{"compound": "bilayer of GaSe-type GaInTe2 (Te-Ga-In-Te from the bottom) on GaSe-type GaInTe2 (Te-In-Ga-Te from the bottom) with its upper layer shifted 5/6 of the cell's long diagonal from AbbA AccA stacking", "system": "sites lettered from the bottom, anions in capitals, AbbA BaaB is at 1/3", "method": "r2SCAN+rVV10", "remark": "not checked against measurements", "energy relative to AbbA BaaB stacking [meV per unit cell]": 59.16, "interlayer spacing between the facing atomic planes [Å]": 3.981}